DFT results

| Formula | Method | Remark | Result |
|---|---|---|---|
| cubic FeNi3(110)/rhombohedral Bi(01-12) interface | r2SCAN+rVV10 | - | interfacial work of separation 2.37 J m-2; shortest interatomic distance across the interface 2.60 angstrom; work function of FeNi3 minus that of Bi 0.598 eV |
| body-centered cubic Li(100)/tetragonal Hf3Ge(100) interface | r2SCAN+rVV10 | - | interfacial work of separation 1.88 J m-2; shortest interatomic distance across the interface 2.53 angstrom; work function of Li minus that of Hf3Ge -0.951 eV |
| A15 Cr3Si(110)/cubic TaN(100) interface, fit 2 | r2SCAN+rVV10 | - | interfacial work of separation 4.21 J m-2; shortest interatomic distance across the interface 1.98 angstrom; work function of Cr3Si minus that of TaN 1.10 eV |
| tetragonal Nb4N5(001)/body-centered cubic W(100) interface, fit 3 | r2SCAN+rVV10 | - | interfacial work of separation 3.75 J m-2; shortest interatomic distance across the interface 2.08 angstrom; work function of Nb4N5 minus that of W -1.37 eV |
| Pm-3m YAg(100) on Pm-3m PbTiO3(100) | r2SCAN+rVV10 | this method failed a lab check: work of separation | interfacial work of separation 3.47 J m-2 |
| hexagonal YB2(10-10)/rhombohedral RbTbSe2(10-14) interface | r2SCAN+rVV10 | this method failed a lab check: work of separation | interfacial work of separation 1.36 J m-2 |
| orthorhombic Ni2Si(100)/cubic Fe(110) interface | r2SCAN+rVV10 | - | interfacial work of separation 4.22 J m-2; shortest interatomic distance across the interface 2.26 angstrom; work function of Ni2Si minus that of Fe -0.187 eV |
| WC-type ZrTe(10-11)/InSe(0001) [P63/mmc] interface | r2SCAN+rVV10 | this method failed a lab check: work of separation | interfacial work of separation 1.30 J m-2 |
| MgCu2-type ScNi2(100)/cubic TiN(100) interface | r2SCAN+rVV10 | - | interfacial work of separation 2.45 J m-2; shortest interatomic distance across the interface 1.89 angstrom; work function of ScNi2 minus that of TiN 1.51 eV |
| F-43m AlP(110) on Fm-3m LiH(100) | r2SCAN+rVV10 | - | interfacial work of separation 0.771 J m-2; shortest interatomic distance across the interface 1.69 angstrom; interfacial dipole shift 2.15 eV |
| rhombohedral Bi2Se3(0001)/orthorhombic HfGeTe4(010) interface | r2SCAN+rVV10 | - | interfacial work of separation 0.194 J m-2; shortest interatomic distance across the interface 3.36 angstrom; interfacial dipole shift 0.194 eV |
| rhombohedral Bi2Te3(0001)/monoclinic As2S3(010) interface | r2SCAN+rVV10 | - | interfacial work of separation 0.258 J m-2; shortest interatomic distance across the interface 3.39 angstrom; interfacial dipole shift -0.0998 eV |
| tetragonal AcOBr(001)/tetragonal Cu2HgSiTe4(001) interface | r2SCAN+rVV10 | - | interfacial work of separation 0.387 J m-2; shortest interatomic distance across the interface 2.68 angstrom; interfacial dipole shift -0.0416 eV |
| cubic MgSe2(100)/tetragonal SnO2(110) interface | r2SCAN+rVV10 | - | interfacial work of separation 1.33 J m-2; shortest interatomic distance across the interface 2.02 angstrom; interfacial dipole shift -0.796 eV |
| P63mc CdSe(10-10) on Pm-3m BaZrO3(100) | r2SCAN+rVV10 | - | interfacial work of separation 0.641 J m-2; shortest interatomic distance across the interface 2.20 angstrom; interfacial dipole shift 2.52 eV |
| rhombohedral InF3(01-12)/HfO2(011) [Pbca] interface | r2SCAN+rVV10 | - | interfacial work of separation 1.33 J m-2; shortest interatomic distance across the interface 2.06 angstrom; interfacial dipole shift 0.592 eV |
| Fm-3m Pt(110) on Pm-3m TlBr(110) | r2SCAN+rVV10 | this method failed a lab check: work of separation | interfacial work of separation 1.50 J m-2 |
| hexagonal Zr(10-10)/tetragonal YSi2(103) interface, fit 2 | r2SCAN+rVV10 | - | interfacial work of separation 2.88 J m-2; shortest interatomic distance across the interface 2.58 angstrom; work function of Zr minus that of YSi2 -0.524 eV |
| P-6m2 InSe(0001) on Fm-3m PbS(100), fit 2 | r2SCAN+rVV10 | - | interfacial work of separation 0.293 J m-2; shortest interatomic distance across the interface 3.41 angstrom; interfacial dipole shift 0.160 eV |
| Pm-3m LaB6(111) on P63/mmc Ti(0001), fit 3 | r2SCAN+rVV10 | - | interfacial work of separation 3.19 J m-2; shortest interatomic distance across the interface 2.13 angstrom; work function of LaB6 minus that of Ti -0.955 eV |
| Pmmn RuB2(110) on Pnnm InS(100) | r2SCAN+rVV10 | this method failed a lab check: work of separation | interfacial work of separation 1.05 J m-2 |
| body-centered cubic Li(110)/rhombohedral HgIn(11-20) interface, fit 3 | r2SCAN+rVV10 | - | interfacial work of separation 1.60 J m-2; shortest interatomic distance across the interface 2.64 angstrom; work function of Li minus that of HgIn -0.811 eV |
| Pnnm Pd2B(101) on Fm-3m Au(111) | r2SCAN+rVV10 | - | interfacial work of separation 2.68 J m-2; shortest interatomic distance across the interface 2.17 angstrom; work function of Pd2B minus that of Au 0.000188 eV |
| body-centered cubic Ta(110)/tetragonal BiOBr(001) interface | r2SCAN+rVV10 | this method failed a lab check: work of separation | interfacial work of separation 0.605 J m-2 |
| tetragonal MoSi2(001)/hexagonal Ru(0001) interface | r2SCAN+rVV10 | - | interfacial work of separation 4.84 J m-2; shortest interatomic distance across the interface 2.30 angstrom; work function of MoSi2 minus that of Ru -0.545 eV |
| cubic ZrO2(110)/cubic TiCoSb(110) interface | r2SCAN+rVV10 | - | interfacial work of separation 1.68 J m-2; shortest interatomic distance across the interface 1.90 angstrom; interfacial dipole shift -1.59 eV |
| monoclinic ZrS3(001)/cubic Ge(111) interface | r2SCAN+rVV10 | - | interfacial work of separation 0.836 J m-2; shortest interatomic distance across the interface 2.30 angstrom; interfacial dipole shift 0.940 eV |
| ζ-Fe2N-type W2C(101)/post-perovskite CaPtO3(010) interface | r2SCAN+rVV10 | this method failed a lab check: work of separation | interfacial work of separation 5.36 J m-2 |
| cubic LuS(100)/β-DyH2(111) interface | r2SCAN+rVV10 | - | interfacial work of separation 0.916 J m-2; shortest interatomic distance across the interface 2.20 angstrom; work function of LuS minus that of DyH2 -0.479 eV |
| Pt(001)/Ta2O5(110) stack | r2SCAN+rVV10 | this method failed a lab check: a work of adhesion's change between two substrates | interfacial work of separation 1.18 J m-2; effective work of adhesion min(W_sep, 2γ_metal) 1.18 J m-2; contact angle 122 degrees |
| F-43m ZnSe(110) on Pa-3 MgTe2(110) | r2SCAN+rVV10 | - | interfacial work of separation 0.479 J m-2; shortest interatomic distance across the interface 2.63 angstrom; interfacial dipole shift 0.320 eV |
| tetragonal FePt(101)/tetragonal MgF2(101) interface | r2SCAN+rVV10 | this method failed a lab check: work of separation | interfacial work of separation 1.17 J m-2 |